[ωB97M-V//ωB97X-D3(BJ)] reactant complex of the gas-phase reaction Ru(C2H5)Cp(CO)2 + SiCl(OSiH3)3 → RuCpCl(CO)2 + Si(OSiH3)3(CH2CH3), singlet; second reactant: a molecular model of a chloride; surface modeled: silica (remark: not checked against measurements): enthalpy relative to the separated reactants at 298 K = -23.5 kJ/mol
[r2SCAN + transition-state theory with r2SCAN vibrations] Al8Mo3 (C2/m), 0.2 at.% Al-rich, unit cell with β = 101° (remark: this method missed its lab check on diffusion in compounds; a lower path may exist; uses lower magnetic states in which it wasn't relaxed): local Arrhenius slope −kB ∂ln D/∂(1/T) at 300 °C for net-transport, non-tracer D of whole formula units along b = 4.12 eV, log10 of the mass-transport (not tracer) diffusion coefficient of whole formula units in cm²/s at 100 °C along the b axis = -57.3, log10 of the mass-transport (not tracer) diffusion coefficient of whole formula units in cm²/s at 300 °C along the b axis = -37.9, log10 of the mass-transport (not tracer) diffusion coefficient of whole formula units in cm²/s at 400 °C along the b axis = -32.5, b-axis D0 of the net-transport diffusivity of complete formula units, not tracer = 0.02 cm²/s, pressure-derived activation volume Va of the formula-unit mass-transport diffusivity (non-tracer), along [010] = 0.76 atomic volumes
[HSE06 (partly with r2SCAN force constants) + T-matrix and Boltzmann transport] 4H-SiC (P63mc), Ru on Si's site, 4H polytype, hexagonal (h) Si site, neutral, 1e20 defects/cm³ (remark: the same calculation in r2SCAN missed its lab check; from a small supercell, whose images affect the defect strongly): avg. phonon-defect scattering rate (ΔM only, f = 2 THz) = 0.59 ns⁻¹, avg. phonon-defect scattering rate (ΔM only, f = 3 THz) = 4.2 ns⁻¹, avg. phonon-defect scattering rate (ΔM only, f = 4 THz) = 24 ns⁻¹, avg. phonon-defect scattering rate (ΔM only, f = 6 THz) = 350 ns⁻¹, avg. phonon-defect scattering rate (ΔM only, f = 8 THz) = 89 ns⁻¹, avg. phonon-defect scattering rate (ΔM only, f = 12 THz) = 63 ns⁻¹
[PBEsol at r2SCAN's lattice] wurtzite AlN, H(i)-B(Al) complex, charge +1, Cs symmetry, local vibrational mode: the 2nd highest of 3: harmonic wavenumber = 982 cm^-1